First-principles data

Crystal  Symmetry  Case  Method  Remark  Result
periclase (MgO)  -  Li incorporated on the Mg sublattice paired with Na incorporated on the Mg sublattice (Li_Mg–Na_Mg), charge 0, spin 1, about C2v symmetry, nucleus: O with 6 Mg at 2.10 to 2.17 Å, 2.73 Å from the atom with the most spin, mean of 2 alike  r²SCAN on HSE06 geometries  HSE06, which gave the structure, may spread the hole too far; in a test radical the isotropic part was over 25% off the all-electron value  isotropic ¹⁷O hyperfine coupling a -9.21 MHz; axial ¹⁷O hyperfine coupling b (A∥ = a + 2b) -10.4 MHz
monoclinic ZrO2  -  N incorporated on the O sublattice paired with Y incorporated on the Zr sublattice (N_O–Y_Zr), charge +1, spin 1/2, on the O site with 3 Zr at a mean 2.09 Å, about C1 symmetry, nucleus: O with 3 Zr at 2.08 to 2.17 Å, 2.63 Å from the atom with the most spin  r²SCAN on HSE06 geometries  in a test radical the isotropic part was over 25% off the all-electron value  isotropic ¹⁷O hyperfine coupling a -7.17 MHz; axial ¹⁷O hyperfine coupling b (A∥ = a + 2b) -5.38 MHz
α-quartz GeO2  P3121  N on O's site next to Y on Ge's site, charge +1, spin 1/2, about C1 symmetry, nucleus: O with 2 Ge at 1.75 Å, 2.81 Å from the atom with the most spin  r²SCAN on HSE06 geometries  a lower, rearranged state exists; in a test radical the isotropic part was over 25% off the all-electron value  isotropic ¹⁷O hyperfine coupling a -2.79 MHz; axial ¹⁷O hyperfine coupling b (A∥ = a + 2b) -3.10 MHz
beta-SiC  -  C on the Si site paired with O incorporated on the C sublattice (C_Si–O_C), 3C polytype, charge +1, spin 1/2, about C3v symmetry, nucleus: O with 3 Si at 1.84 Å, part of the defect, 2.77 Å from the atom with the most spin  PBEsol on HSE06 geometries  -  isotropic ¹⁷O hyperfine coupling a -50.4 MHz; axial ¹⁷O hyperfine coupling b (A∥ = a + 2b) -0.34 MHz; quadrupole coupling eQVzz/h of ¹⁷O 6.32 MHz; net spin on the atom (in its Voronoi cell) 0.013 electrons
alpha-Al2O3  R-3c, no. 167  Zn incorporated on the Al sublattice paired with a Cu interstitial defect (Zn_Al–Cu_i), charge +1, spin 1/2, about C1 symmetry, nucleus: O with 3 Al at 1.84 to 1.96 Å, 1 Cu at 2.09 Å and 1 Zn at 2.11 Å, 2.09 Å from the atom with the most spin  DD-PBE0 on HSE06 geometries  -  isotropic ¹⁷O hyperfine coupling a 4.09 MHz; axial ¹⁷O hyperfine coupling b (A∥ = a + 2b) -0.62 MHz; quadrupole coupling eQVzz/h of ¹⁷O 1.53 MHz; net spin on the atom (in its Voronoi cell) -0.005 electrons
beta-Ga2O3  -  Ir incorporated on the Ga sublattice (Ir_Ga), charge +2, spin 1, on the Ga site with 6 O at a mean 2.00 Å, about Cs symmetry, nucleus: O with 2 Ga at 1.90 to 2.03 Å and 1 Ir at 1.94 Å, 1.94 Å from the atom with the most spin, mean of 2 alike  HSE  -  isotropic ¹⁷O hyperfine coupling a -9.96 MHz; axial ¹⁷O hyperfine coupling b (A∥ = a + 2b) -14.0 MHz; quadrupole coupling eQVzz/h of ¹⁷O -4.90 MHz; field-gradient asymmetry η 0.57; net spin on the atom (in its Voronoi cell) 0.160 electrons; net s spin on the atom (in its PAW sphere) 0.003 electrons
ordered Hf0.5Zr0.5O2  Pc, no. 7  La incorporated on the Zr sublattice paired with a H interstitial defect (La_Zr–H_i), polar orthorhombic phase, Hf and Zr in alternate (001) planes, charge -1, spin 1/2, about C1 symmetry, nucleus: O with 2 Zr at 2.02 to 2.24 Å, 1 Hf at 2.09 Å and 1 H at 2.12 Å, 2.24 Å from the atom with the most spin  r²SCAN on HSE06 geometries  this charge is never the stable one; in a test radical the isotropic part was over 25% off the all-electron value  isotropic ¹⁷O hyperfine coupling a -10.4 MHz; axial ¹⁷O hyperfine coupling b (A∥ = a + 2b) -2.45 MHz
rutile TiO2  P42/mnm  Ru on Ti's site, charge +1, spin 3/2, about D2h symmetry, nucleus: O with 3 Ti at 1.95 to 1.97 Å, 3.55 Å from the atom with the most spin, mean of 4 alike  r²SCAN on HSE06 geometries  in a test radical the isotropic part was over 25% off the all-electron value  isotropic ¹⁷O hyperfine coupling a -0.49 MHz; axial ¹⁷O hyperfine coupling b (A∥ = a + 2b) 0.27 MHz